{"compound": "crystalline Ru3Pt on top of a-ZrO2", "method": "DFT-r2SCAN", "remark": "a learned potential made the glass", "work function of the parted electrode [eV]": 5.202, "unrelaxed work of separation [J/m²]": 1.494}
{"compound": "crystalline Nb3WC4 on top of a-ZrO2, with 7 O/nm² at the interface", "method": "DFT-r2SCAN", "remark": "a learned potential made the glass", "work function of the parted electrode [eV]": 5.542}